First-principles data

Crystal	Symmetry	Case	Theory	Result
KGaSSe	R3m	-	r2SCAN+D3(BJ)	crystal density 4.079 g/cm^3; average nearest-neighbor distance 2.703 Å; lattice constant a 3.739 Å; unit-cell parameter c 44.35 Å; mean distance between the potassium site and the 4 closest atoms 3.170 Å
CsHSe	P2_1/m	-	r²SCAN	lattice constant a 4.952 Å; b-axis length 5.662 Å; unit-cell parameter c 7.520 Å; crystal density 3.436 g/cm^3; average nearest-neighbor distance 2.090 Å; mean Se NN distance 1.468 Å
CoGe2	I4/mcm	-	DFT-LDA	N(E) within ~0.4 eV of EF 0.434 states/eV per atom
open-framework Si (Si24)	Cmcm	+1% (010) biaxial strain	GFN1-xTB (tight binding)	wavenumber of the lowest-lying optical phonon at the Brillouin zone centre (negative if imaginary) 49.07 cm-1
TaVCN	P6_3mc	-	r2SCAN+SOC	N(E) within ~0.2 eV of EF 0.408 states/eV per atom
ReO3-type CaHfF6	-	-	DFT-LDA	wavenumber of the lowest-lying optical phonon at the Brillouin zone centre (negative if imaginary) 18.14 cm-1; mean high-frequency relative permittivity 1.997; mean long-wavelength refractive index 1.413; optical birefringence (extraordinary minus ordinary) 0.000
Sr3CaTa2O9	P-3m1	-	GGA-PBEsol	mean high-frequency relative permittivity 4.295; mean long-wavelength refractive index 2.072; optical birefringence (extraordinary minus ordinary) -0.065
Mo2RuCu	Cmmm	at the lattice parameters of Ta2RuCu	r²SCAN	average nearest-neighbor distance 2.747 Å; mean distance between the molybdenum site and the 12 closest atoms 2.795 Å